Computed values

compound	symmetry	system	theory	remark	result
Si2Sr	-	(001) surface slab, thickness ≈ 8 Å, Ge substituted for the outermost Si	HSE06	doubtful: this k-mesh is coarse for a metal	work function 3.69 eV
CGe2Si3	I-4m2	(100)-oriented surface, 5.4 Å thick layer	PET-OMat-S (machine-learned potential)	doubtful: the cell's symmetry or starting geometry may have kept it from a lower structure	surface energy 1.00 J/m²
Ga4AlP5	-	(100) film, about 9 Å thick ({310} on the underlying cubic axes), with In for the outermost Ga	PBE0@PBE	-	calculated smallest direct gap 2.706 eV
Au3Cr	Pm-3m	(111)-oriented surface, 9.3 Å thick layer	PBEsol	doubtful	density of states within about 0.2 eV of the Fermi level 0.676 states/eV per atom